Calculated properties

compound & symmetry & case & method & formation energy per atom [eV atom⁻¹] & experimental value \\
\hline
AlInO$_3$ & No. 148 & - & DFT-r2SCAN & -2.52 & - \\
GaAlTe2 & Cm & - & optB86b-vdW & -0.36 & - \\
Ca$_2$OSe & No. 47 & - & DFT-r2SCAN & -2.71 & - \\
Tl$_2$Nb$_5$Te$_2$ & No. 139 & - & r2SCAN+rVV10 & -0.18 & - \\
Sc3Os2Si3 & Cmcm & - & DFT-r2SCAN & -0.88 & - \\
Ta$_2$Pb$_3$SeS$_3$ & No. 160 & - & vdW-DF3-opt2 & -0.76 & - \\
SrPr2Al2O7 & I4/mmm & - & r2SCAN+rVV10 & -3.56 & - \\
Ti$_2$MgN$_3$ & No. 164 & - & DFT-r2SCAN & -1.70 & - \\
Ni$_2$Rb$_2$C$_6$O$_{15}$ & No. 167 & - & r2SCAN+U & -1.56 & - \\
GaNi$_3$Mo$_6$N$_2$ & No. 4 & - & DFT-r2SCAN & -0.32 & - \\
Zr$_{32}$O$_9$N$_{27}$ & No. 166 & - & DFT-r2SCAN & -2.22 & - \\
In$_7$Au$_8$TlSe$_{16}$ & No. 81 & - & HSEsol & -0.40 & - \\
CeBa$_2$N$_2$ & No. 166 & - & r2SCAN+rVV10 & -1.05 & - \\
Ca2Hf9P12 & C2/m & - & DFT-r2SCAN & -1.33 & - \\
GaAg$_2$BO$_4$ & No. 82 & - & DFT-r2SCAN & -1.48 & - \\
Pb$_{26}$CsSe$_{26}$F & No. 225 & - & HSEsol & -0.66 & - \\
Al$_2$GaScCa$_4$O$_{10}$ & No. 14 & - & DFT-HSE06 & -3.01 & - \\
Pt$_2$Si$_3$ & No. 187 & - & DFT-r2SCAN & -0.44 & - \\
Mo$_2$CdMgSr$_2$Ba$_2$O$_{12}$ & No. 148 & - & r2SCAN+rVV10 & -2.77 & - \\
chalcopyrite InAgTe$_2$ & - & - & r2SCAN+rVV10 & -0.33 & formation enthalpy -123 kJ/mol, or -0.3187 eV/atom \\
In$_2$CuKO$_4$ & No. 164 & - & HSEsol & -1.47 & - \\
AlCu$_4$Pd$_4$ & No. 139 & - & DFT-r2SCAN & -0.32 & - \\
PtSr$_4$O$_6$ & No. 64 & - & DFT-r2SCAN & -2.45 & - \\
Zr$_{12}$Al$_4$N$_9$ & No. 189 & - & DFT-r2SCAN & -1.42 & - \\
Al$_3$Ga$_5$GeO$_{14}$ & No. 146 & - & DFT-r2SCAN & -2.40 & - \\
ZnAu$_2$Hf$_5$ & No. 129 & - & DFT-r2SCAN & -0.38 & - \\
KZr4O2N3 & R-3m & - & DFT-r2SCAN & -2.25 & - \\
CdAg$_2$GeS$_4$ & No. 31 & - & r2SCAN+rVV10 & -0.43 & - \\
Li12Ag12Cu10Se3I32 & P3 & - & r2SCAN+rVV10 & -0.57 & - \\
GeTa4Te4 & Ibam & - & r2SCAN+rVV10 & -0.41 & - \\
Sc$_{15}$Cs$_4$S$_{18}$ & No. 148 & treated as non-magnetic & r2SCAN+rVV10 & -2.01 & - \\
V$_2$CsSb$_2$ & No. 12 & - & r2SCAN+rVV10 & -0.33 & - \\